Calculated properties

When I loss from adsorbed SiH₂I₂ to give SiH₂I* and I* on the Ni/Si termination of NiSi(111) after preadsorption of 2.6 PF₃/nm² (A = 1.16 nm²) is calculated with optB88-vdW//rev-vdW-DF2 (remark: the same calculation in rev-vdW-DF2 missed its lab check on clean surfaces' barriers; the layer rearranges into a higher form than its reference, and a lower one may exist), the reverse activation energy relative to the separately adsorbed products is 2.05 eV. When a single F atom adsorbed on Ag(110) is calculated with transition-state theory on PBEsol with r2SCAN+rVV10's prefactor (remark: the same calculation in r2SCAN+rVV10 missed its lab check on barriers), the hopping rate per path in the easiest direction at 25 °C is 1.3e+11 s⁻¹. When Al(CH₃)₃* dissociation to Al(CH₃)₂* and CH₃* on the Al-terminated Al₃Ti(110) surface at a precoverage of 8.6 Br nm⁻² (A = 1.4 nm²) is calculated with harmonic transition-state theory on optB88-vdW//rev-vdW-DF2 (remark: the same calculation in rev-vdW-DF2 missed its lab check on clean surfaces' barriers; the surface itself rearranges; the layer rearranges into a lower form than its reference; an adsorbed state may be short-lived; it may split as it lands; the layer has a lower arrangement that the search missed; counts from the reactant's rearranged layer; the top may be too high, as its layer is in a higher form than the reactant's; may include a further rebuilding of the surface), the decadic logarithm of the forward rate coefficient in s⁻¹ at 200 °C is 1.8, the decadic logarithm of the forward rate coefficient in s⁻¹ at 300 °C is 3.2 and the decadic logarithm of the forward rate coefficient in s⁻¹ at 400 °C is 4.3. We ran transition-state theory on RPBE//r2SCAN+rVV10 on the reaction H* + H* → H2(g) (recombinative desorption) at two neighbouring rebonded atoms at a step's foot (Si-H and Ge-H) on otherwise chlorine-covered silicon (001)-(2×1) surface with SB steps in the rebonded configuration (surface supercell of 4.73 nm²) (remark: r2SCAN+rVV10 missed its lab check on barriers) and found that its decadic logarithm of the kinetic constant for passing over the barrier, k in s⁻¹, at 400 °C is 1.5, its decadic logarithm of the kinetic constant for passing over the barrier, k in s⁻¹, at 600 °C is 4.5, its decadic logarithm of the kinetic constant for passing over the barrier, k in s⁻¹, at 800 °C is 6.4 and its decadic logarithm of the kinetic constant for passing over the barrier, k in s⁻¹, at 1000 °C is 7.7. When the reaction N-W(NtBu)2(NMe2)* + NH3 + NH3 → N-W(NtBu)2(NH2)* + HNMe2 + NH3 (co-reactant's ligand exchange; following N-H* + W(NtBu)2(NMe2)2 → N-W(NtBu)2(NMe2)* + HNMe2; the grafted W is bonded to one NH of the surface) on β-phase Si₃N₄(0001) at coverages of 6.0 NH₂ nm⁻² and 6.0 NH nm⁻² (simulation cell of area 1.50 nm²) is calculated with HSE06-D3(BJ)//r2SCAN+rVV10 (remark: not checked against measurements), the coadsorption energy of the two molecules before reaction (negative when bound) is -0.75 eV, the reaction energy from separated reactants to separated products is 0.36 eV, the E(separated products) − E(separated reactants) at the best site found is 0.24 eV, the reaction energy ΔEr before product desorption, referenced to the separated reactants is 0.43 eV and the energy of desorption of both gaseous products is -0.07 eV. We ran DFT (LDA) on Sc-substituted wurtzite Zn₀.₆₇Mg₀.₃₃O (cation-site fraction 12.5%) with compensating cation vacancies (cation-site fraction 6.25%) (unstressed, disorder represented by a single Zn₂₃Mg₁₆Sc₆O₄₈ quasirandom cell) (remark: the same calculation in r2SCAN+rVV10 missed its lab check) and found that its ε∞ (E ⊥ c) is 3.82 and its out-of-plane optical dielectric constant (parallel to c) is 3.90. We ran optB86b-vdW on monolayer GaSe-type AlTe on a polar monolayer of α-In2Se3 (1×1 on 1×1 cells, the polar layer strained to fit, as the polar layer's dipole switches from away from GaSe-type AlTe to toward it) (remark: not checked against measurements; sensitive to the choice of valence shells) and found that its energy difference per unit area (final minus initial) is 1.72 meV/Å^2. When bcc W(110) stacked on bcc V(110) (layers listed bottom to top, 9:8 commensurate supercell, up to 0.1% strain, close-packed directions misaligned by 19° between successive crystals) is calculated with PBEsol + Landauer transport (remark: the same calculation in r2SCAN missed its lab check; an idealized interface; its magnetic state is unsure), the ASR (area-specific resistance) is 1.29 fΩ m², the mean reflection coefficient for electrons arriving from the bottom V layer is 77.5 %, the electron reflection coefficient R (mean), top W side incidence is 45.9 % and the specific Landauer conductance (per unit area) is 0.4793 ×10¹⁵ S/m². We ran ωB97M-V/SMD//B3LYP-D4 on the oxidative reaction between the ClO⁻ ion and the Si–H bond of Si(SiH₃)F₂–H (a molecular model of silicon) in aqueous medium (stepwise oxidative pathway, 1 M etchant, 3 added explicit waters) (remark: this method missed its lab check; no saddle was found, so a constrained structure stands in for it) and found that its activation free energy from the separated reactants to the first transition state (Si–O bond formation) at 25 °C is 33.8 kJ mol⁻¹. When the exchange reaction GeH₄(g) + BCl₃(g) → GeH₃Cl(g) + BHCl₂(g) is calculated with ωB97X-D3(BJ), the length of the newly formed Ge–Cl bond in the first product is 2.15 Å, the MBO of the newly formed Ge–Cl bond in product 1 is 1.01, the first product's Hirshfeld charge on germanium is 0.33 e, the B-H bond length in the second product (bond formed by the reaction) is 1.19 Å, the Mayer bond index for the B-H bond formed in the second product is 0.98 and the net charge on B in the second product from Hirshfeld population analysis is 0.16 e. We ran r2SCAN on HSE06 geometries on Sc on Hf's site next to Si on Hf's site in monoclinic HfO2 (space group P21/c) (charge -2, spin 1/2, about C1 symmetry, nucleus: Hf with 7 O at 2.03 to 2.25 Å, 3.44 Å from the atom with the most spin) (remark: the isotropic part lacks core polarization) and found that its A_iso(¹⁷⁷Hf) is 13.6 MHz and its dipolar ¹⁷⁷Hf hyperfine coupling constant T (A∥ = a_iso + 2T) is 0.86 MHz. When a free-standing (101) slab, 1.66 nm thick, of iridium monosilicide (IrSi) (space group #62) ([101̄] transport at 300 K, 24 atomic layers, two Ir-terminated surfaces with an as-cut outer Ir–Si interlayer distance of 0.21 Å) is calculated with PBEsol + non-self-consistent spin-orbit coupling on rescaled r2SCAN geometries (remark: not checked against measurements; functionals differ widely on its moments), the width-normalized ballistic conductance is 5.74 G₀/nm, the Sharvin conductance per unit area is 0.268 ×10¹⁵ S/m², the ratio of ballistic conductance per cross-sectional area to that of the bulk is 1.02 and the σ/σ_bulk in the constant relaxation time approximation with τ = τ_bulk is 0.796. We ran DFT-HSE06 on V_Ga near the interface of pseudomorphic Al₀.₂₅Ga₀.₇₅N on GaN(0001) (1.6 Å into Al₀.₂₅Ga₀.₇₅N from interface 1, Ga-face (0001) GaN against Al₀.₂₅Ga₀.₇₅N, site bonded to 4 N) (remark: one site in one model; shallow levels aren't counted; the defect moves or rebonds away from this site) and found that its stable charge state at the VBM of GaN is 3 e and its favored charge state under n-type-limit conditions, EF = EC of GaN is -3 e. We ran RPBE on r2SCAN geometries on a nickel-on-aluminum substitution in niobium trialuminide (NbAl₃) (space group #139) (lowest-energy inequivalent site, rich limits bounded by the elemental phases or spontaneous vacancy formation, competing compounds not considered) (remark: not checked against measurements) and found that its solution energy of Ni under Nb-rich conditions, relative to bulk Ni is -0.25 eV and its solution energy of Ni under Al-rich conditions, relative to bulk Ni is 0.31 eV. When Ti on Al's site in GaAlSb2 (space group P-4m2) (an ordered alloy) is calculated with r2SCAN+rVV10 (remark: the spin is unsure), the number of unpaired electrons in the +1 charge state is 0.0, the number of unpaired electrons in the 0 charge state is 1, the number of unpaired electrons in the -1 charge state is 2, the local magnetic moment on the Ti atom in charge state 0, within its PAW sphere is 0.91 μB and the local magnetic moment on the Ti atom in charge state -1, within its PAW sphere is 1.44 μB. When a vacancy on the gallium sublattice next to a sulfur-on-nitrogen substitution in hexagonal gallium nitride (Cs-symmetric defect, net charge -2) is calculated with DFT-r2SCAN, the interatomic distance d_S–Ga from the defect S, averaged over 3 adjacent Ga atoms is 2.245 Å and the total magnetic moment (spin contribution) is 0 μB. When one Zr atom on a free-standing trigonal-prismatic (1H) MoSe₂ monolayer missing one Se atom from its upper face is calculated with RPBE on r2SCAN+rVV10 geometries (remark: the same calculation in r2SCAN+rVV10 missed its lab check), the binding energy at the most stable site, relative to the free atom (positive = bound) is 5.96 eV and the energy of the most strongly bound site measured from the adatom state on the pristine sheet is -4.08 eV. When the reaction Pt(CH3)2(cod)* → Pt(cyclo[CH2CH2CHCHCH2CHCHCH])(CH3)2* + H* on Pt(111) (cod: 1,5-cyclooctadiene) is calculated with rev-vdW-DF2 (remark: this method puts whole depositions too far uphill; an adsorbate's ring lies on the surface, and has nearly left its metal), the reaction energy with each species adsorbed separately is -0.47 eV. When interstitial-type H defect near the boundary of non-crystalline La₂O₃ on non-crystalline HfO₂ (2.6 Å into the amorphous HfO₂ from interface 1, bonded to 1 O in charge +1 and to 1 Hf + 2 La in charge -1, EF at the VBM of amorphous La₂O₃, vs. H₂ molecules) is calculated with DFT-HSE06 (remark: one site in one model; its depth differs with its charge; not checked against measurements), the formation energy (q = -1) is 3.25 eV. We ran r2SCAN+rVV10 on a short-circuited W(110)/Hf₀.₅Zr₀.₅O₂(001)/W(110) capacitor with a polar Pca2_1 film (8 cation planes thick, ordered alloy, bcc W strained to fit the film, abrupt single-domain model, polarization counted from cubic fluorite, with Nb in place of the metal of the electrode's first plane at its top interface, polarized toward the top interface, at the interface that the polarization points away from) (remark: not checked against measurements) and found that its number of contacts per unit area between film O and electrode W atoms is 18.9 per nm², its shortest contact distance between film O and electrode W atoms is 2.07 Å, its mean interfacial bond length between film O and electrode W is 2.18 Å, its number of contacts per unit area between film Zr and electrode W atoms is 13.9 per nm², its shortest contact distance between film Zr and electrode W atoms is 2.93 Å and its mean interfacial bond length between film Zr and electrode W is 3.40 Å. When the reaction cyclo[CH(SiI)CHCHCHCH]* → cyclo[CH(Si)CHCHCHCH]* + I* on Si-terminated ZrSi₂(021) (axes c < a < b) is calculated with harmonic transition-state theory on RPBE//rev-vdW-DF2, the decadic logarithm of the forward rate coefficient in s⁻¹ at 200 °C is 13.0, the decadic logarithm of the forward rate coefficient in s⁻¹ at 300 °C is 13.1, the decadic logarithm of the forward rate coefficient in s⁻¹ at 400 °C is 13.1 and the log10 of the reverse rate constant in s⁻¹ at 300 °C, per site at unit coverages is 2.1. We ran DFT-r2SCAN on an O vacancy near the interface of HfO2/SiO2 on Si(001) (2.8 Å into the amorphous HfO2 from interface 3, the second interface of SiO2 with HfO2, at a site bonded to 4 Hf) (remark: one site in one model; a metastable level in HSE06; a nearby site is lower; a lower state of another sort isn't counted; the same calculation in HSE06 missed its lab check) and found that its trap energy ET − EV for the +1/0 transition, referenced to the Si valence band is 0.13 eV. We ran PBEsol on r2SCAN geometries on Pt migration by the vacancy mechanism in WC (space group P-6m2) (on C's site, paired with a vacancy of C) (remark: the same calculation in r2SCAN missed its lab check; an upper bound) and found that its activation energy of diffusion at a fixed vacancy concentration is 2.80 eV. We ran PBEsol at r2SCAN's lattice on an yttrium-on-hafnium substitution next to a boron-on-silicon substitution in hafnon (hafnium silicate) (charge 0, Cs symmetry, local vibrational mode: the 3rd highest of 3, in a phonon gap) (remark: its lab check passed, but had no case like this) and found that its harmonic vibrational wavenumber is 759 cm⁻¹. We ran rev-vdW-DF2//r2SCAN+rVV10 on SiMe3(NMe2) adsorbed on fluorinated rutile GeO2(110), with 5.6 terminal F and 5.6 bridging F per nm² (undissociated, 0.93 molecules/nm²) (remark: not checked against measurements; the gap nearly closes, so it's sensitive to the cell and method; depends on the slab's thickness) and found that its Ead (negative values indicate attraction to the surface) is -0.98 eV. When the reaction O3* → O2* + O* on Ir(111) precovered with 9.7 O per nm² (1.03 nm² cell) is calculated with harmonic transition-state theory on rev-vdW-DF2 (remark: this method missed its lab check on clean surfaces' barriers; the layer rearranges into a higher form than its reference, and a lower one may exist; the search may have missed a lower arrangement of the layer; the barrier may be too low, as DFT didn't follow the whole path; any barrier to entering the layer is left out), the log10 of the probability of reaction per impinging gas molecule at 300 °C, provided the layer does not block it is 0.0. When a bromine interstitial defect in tungsten (W) (space group #223) (P_Br₂ = 1 bar, solid solution only, compounds not considered) is calculated with RPBE on rescaled r2SCAN geometries (remark: not checked against measurements), the log₁₀ solubility of Br (Br/host atomic ratio) at 100 °C is -128.4, the log₁₀ solubility of Br (Br/host atomic ratio) at 400 °C is -73.6 and the log₁₀ solubility of Br (Br/host atomic ratio) at 800 °C is -48.1. We ran DD-PBE0 on HSE06 geometries on a zinc-on-aluminum substitution next to a carbon-on-oxygen substitution in α-alumina (space group #167) (charge 0, spin 1/2, about C1 symmetry, nucleus: Al with 5 O at 1.80 to 2.03 Å and 1 C at 2.00 Å, 2.0 Å from the atom with the most spin) (remark: this charge is never the stable one) and found that its spin-up minus spin-down electron count in the atom's Voronoi cell is 0.027 electrons. When the reaction Si-O + HBr → Si-Br + H-O of one molecule with one Si-O bond in fluorinated silicate glass (SiOF) containing 7 at.% F (Si₃₆F₈O₆₈ cell) (attack on Si bonded to 4 O, cleaving one typical 1.62 Å bond to O that bridges 2 Si at 150°) is calculated with r2SCAN+rVV10 (remark: this method missed its lab check on reaction energies; the glass is a bond-switching model), the net reaction energy E_rxn (reference: molecule in vacuum and empty glass matrix, negative values favorable) is 0.99 eV. When a Ga atom (with a share of the trapped electrons; neighbours O at 1.89, 1.95 and 2.01 Å; nearest metal In at 2.78 Å; 1.53 Å from the defect) at an O vacancy (charge 0; the missing O was bonded to 3 Ga; nearest metals Ga at 1.5 Å, In at 2.2 Å, Ga at 2.8 Å, Ga at 2.9 Å and Ga at 3.4 Å) in amorphous In-Ga mixed oxide with a molar In-to-Ga ratio of 1:2 is calculated with LAK ΔSCF on r2SCAN geometries (remark: not checked against measurements; a learned potential made the glass), the Ga 2p core-level shift (CLS) from the mean Ga binding energy in the pristine film is -0.69 eV. When the sixth transition state in the aqueous cleavage of the Si-O bond of SiF3-OAl(OH)3⁻ (a cluster model of a silicate of Al) by OH⁻ (3 further explicit waters, etchant at 1 mol/L, associative path; at this point: Si-O breaks) is calculated with B3LYP-D4/C-PCM (remark: continuum solvation is poor at so high a charge), the length of the Si–O bond to the leaving group is 2.562 Å and the magnitude of the imaginary frequency ν‡ is 82 cm⁻¹. We ran RPBE on rescaled PBEsol geometries on a free-standing 1.47 nm diameter [111] nanowire of CoAl (space group Pm-3m) (74 atoms per repeat, as Al37Co37, 300 K, current along the wire) (remark: not checked against measurements; functionals differ widely on its moments; the k-mesh may miscount a channel) and found that its Sharvin conductance is 11.6 G₀, its Sharvin conductance per unit area is 0.510 ×10¹⁵ S/m², its ratio of ballistic conductance per cross-sectional area to that of the bulk is 1.21, its σ/σ_bulk in the constant relaxation time approximation with τ = τ_bulk is 0.524 and its percentage of ballistic conductance carried by majority-spin electrons is 46 %.